Calculated properties

compound & symmetry & case & method & color coordinate difference a* − b* \\
\hline
ordered ZrIn$_{0.8}$Al$_{0.2}$ & P4/mmm & - & DFT (r2SCAN) & 2.3 \\
Ca3RhC4 & C2/m & - & DFT (r2SCAN) & -0.5 \\
orthorhombic Cu$_{3}$Ge & - & - & DFT (r2SCAN) & 5.2 \\
Sr$_{2}$Cu$_{3}$Ga$_{5}$ & Ibam & - & DFT (r2SCAN) & -15.4 \\
ZrFe$_{3}$Ge$_{2}$ & P6$_{3}$/mmc & - & DFT (r2SCAN) & -4.8 \\
ScZrN & P-6m2 & - & DFT (r2SCAN) & -5.8 \\
Ho$_{4}$GaSe$_{3}$ & I4/mmm & - & r²SCAN+rVV10 & -3.2 \\
Zr$_{2}$Cu$_{7}$ & C2/m & - & DFT (r2SCAN) & -3.0 \\
Tb$_{2}$Fe$_{3}$Al & R-3m & - & DFT (r2SCAN) & -1.4 \\
LaBiSb & P4/nmm & - & r²SCAN+rVV10 & -6.1 \\
Sc$_{6}$SbSe$_{5}$ & C2/m & wavelength: 633, thickness: 10 & DFT (PBEsol) & 4.8 \\
SrAg$_{4}$Si$_{2}$ & Cmmm & - & DFT (r2SCAN) & -2.2 \\
La4Bi2O & I4/mmm & - & r²SCAN+rVV10 & -1.7 \\
Tm10In3Sb3 & P-62m & - & r²SCAN+rVV10 & -0.1 \\
CaLa$_{2}$Bi$_{2}$ & I4/mmm & - & DFT (r2SCAN) & 1.4 \\
V$_{6}$MoMn & R-3m & - & DFT (r2SCAN) & -0.8 \\